DFT results

formula  symmetry  system  theory  remark  result  measured
MgPt₅P  P4/mmm, no. 123  -  HISS  -  density of electronic states g(E) within roughly 0.4 eV on either side of the Fermi level 0.276 states/eV per atom  -
PtTe₅(100)  P2/m, no. 10  10.2 Å film  HISS  doubtful: it includes the strain energy of another functional's geometry  surface energy σ 0.28 J/m²  -
HfPd3Te7Se  P3m1  Pt substituting for Pd (site 3 of 3), 1 in 9  r2SCAN+rVV10  -  energy of substitution -0.27 eV  -
Ni₇SiAl₈  I4/mmm, no. 139  close pair  hybrid DFT (HSE06)  -  density of electronic states g(E) within roughly 0.4 eV on either side of the Fermi level 0.221 states/eV per atom  -
Rb₂LiVS₄  Fddd, no. 70  Ti_V center, 1 in 4  hybrid DFT (HSE06)  -  theoretical energy separation between the highest filled and lowest empty states 0.000 eV  -
ScFe₆Ge₆(101̄1)  P6/mmm, no. 191  3.8 Å film  DFT (PBEsol)  not the ground state  density of electronic states g(E) within roughly 0.2 eV on either side of the Fermi level 0.756 states/eV per atom; spin polarization near EF -23.78 %; maximum spin magnetic moment on a single atom 2.022 μ_B  -
AgAu₃Cu₂Sn₂  Pm, no. 6  neutral Au_Cu center (next to 2 Ag, 3 Au, 2 Cu and 3 Sn), 32-atom cell, from the pure elements  DFT (PBEsol)  -  defect formation energy -0.16 eV  -
Fe₃Co₂Pd  P4/mmm, no. 123  -  MACE-MPA-0 (machine-learned potential)  -  E_form -0.02 eV atom⁻¹  -
KMnSbI₆(112̄0)  P312, no. 149  3.8 Å film  HISS  doubtful: a label or description may not fit the structure that was computed  electron affinity (EA) 4.50 eV  -
KTaO3  Amm2  -  DFT (PBEsol)  -  theoretical bandgap 2.08 eV  KTaO3 (Pm-3m): band gap = 3.5 eV (n-type)
Ru₅Ir₃AgCu  P3m1, no. 156  Pd_Ir center (site 1 of 3), 11.1% Pd  DFT-LDA  -  density of electronic states g(E) within roughly 0.4 eV on either side of the Fermi level 1.054 states/eV per atom; spin polarization near EF 0.25 %; maximum spin magnetic moment on a single atom 0.224 μ_B  -
Ti₄N  Pm3̄m, no. 221  neutral V_Ti center (12-fold site), 35-atom cell, N-rich  hybrid DFT (HSE06)  doubtful: it includes the strain energy of another functional's geometry  defect formation energy 1.44 eV  -
Rb₂LiAs  Cmcm, no. 63  -  PET-MAD-S 1.6+D3(BJ) (machine-learned potential)  -  frequency of the lowest Γ-point optical mode (negative values denote imaginary frequencies) 47.55 cm-1  -
CrIr₂Rh  I4̄m2, no. 119  neutral V_Ir center (site 1 of 2), 32-atom cell  hybrid DFT (HSE06)  -  density of electronic states g(E) within roughly 0.4 eV on either side of the Fermi level 0.632 states/eV per atom; spin polarization near EF 26.58 %; maximum spin magnetic moment on a single atom 3.358 μ_B  -
LaIr4Ge6  -  (001) film, about 9 Å thick (on the ordered crystal's own axes), with Si for the outermost Ge  DFT (PBEsol)  -  density of electronic states g(E) within roughly 0.2 eV on either side of the Fermi level 0.315 states/eV per atom  -
Sn₂GeSi₉  P1, no. 1  Al_Sn center (next to 2 Ge and 2 Si), 1 in 4  rev-vdW-DF2  doubtful: it includes the strain energy of another functional's geometry  energy of substitution -0.30 eV  -
BaAl₂Se₂Te₂  Cccm, no. 66  -  r2SCAN+D3(BJ)  doubtful: it includes the strain energy of another functional's geometry  E_form -1.26 eV atom⁻¹  -
CaPdGe₂  Cmcm, no. 63  -  SOGGA  -  density of electronic states g(E) within roughly 0.4 eV on either side of the Fermi level 0.337 states/eV per atom  -
Ga₄AlAs₅  Cm, no. 8  -  DFT (r2SCAN)  -  lattice parameter a 13.30 angstrom; length of lattice vector b 4.012 angstrom; lattice parameter c 9.818 angstrom  -
PbSn₄Se₅(100)  C2/m, no. 12  18.3 Å film  DFT (r2SCAN)  doubtful: the cells may differ in a second way, such as a distortion that only some of them made, so their differences needn't come from the stated change  mean nearest-neighbour distance 2.853 angstrom; vertical distance between the film's topmost and bottommost nuclei 17.33 angstrom; shortest interatomic distance 2.726 angstrom  -
HfIr5Al4  P4/mmm  (110) surface, 8.4 Å film  DFT (r2SCAN)  -  density of electronic states g(E) within roughly 0.2 eV on either side of the Fermi level 0.561 states/eV per atom  -
Ti₂ZnN MAX phase  -  Al_Zn center, 1 in 8  DFT (r2SCAN)  -  lattice parameter a 3.004 angstrom; lattice parameter c 13.34 angstrom; average distance from the dopant site to its 12 nearest neighbors 2.912 angstrom; atomic volume change ΔΩ/Ω0 0.159 %  -
Th3P4-type U₃Sb₄  -  Ta_U center, 1 in 12  MS-PBEl  doubtful: the cell isn't fully relaxed  theoretical energy separation between the highest filled and lowest empty states 0.000 eV  -
β-Li₃TaO₄  -  -  WC  doubtful: it includes the strain energy of another functional's geometry  E_form -2.72 eV atom⁻¹  -
Ba₂CaTaO₆(010)  C2/m, no. 12  5.9 Å film  hybrid DFT (HSE06)  doubtful: it includes the strain energy of another functional's geometry  surface energy σ 0.98 J/m²  -
Hf3TaN4  Pmm2  neutral C interstitial, 32-atom cell  HISS  -  density of electronic states g(E) within roughly 0.4 eV on either side of the Fermi level 0.214 states/eV per atom  -
PdPtSn  P31m, no. 157  -  rev-vdW-DF2  -  density of electronic states g(E) within roughly 0.4 eV on either side of the Fermi level 0.263 states/eV per atom  -
LaAg6Al6  C2/m  neutral Ag vacancy (site 1 of 3), 26-atom cell  hybrid DFT (HSE06)  -  density of electronic states g(E) within roughly 0.4 eV on either side of the Fermi level 0.260 states/eV per atom  -
Na4Ag2PSb  Amm2  neutral Na-on-Ag antisite, 32-atom cell, from the pure elements  PBEsol+D3(BJ)  doubtful: it includes the strain energy of another functional's geometry  defect formation energy 0.05 eV  -
Ta₈Pt  Fmmm, no. 69  -  DFT (r2SCAN)  -  lattice parameter a 4.667 angstrom; length of lattice vector b 9.901 angstrom; lattice parameter c 13.69 angstrom; volumetric mass density 17.24 g/cm3; mean nearest-neighbour distance 2.809 angstrom; shortest interatomic distance 2.803 angstrom  -
CdGa₂O₄  Ama2, no. 40  Cl_O center (site 1 of 3), 1 in 24  DFT (r2SCAN)  -  energy of substitution 2.11 eV  -
CsHgAlF₆  P312, no. 149  neutral Hᵢ center, 27-atom cell, from the pure elements  DFT-LDA  doubtful: it includes the strain energy of another functional's geometry  defect formation energy 0.34 eV  -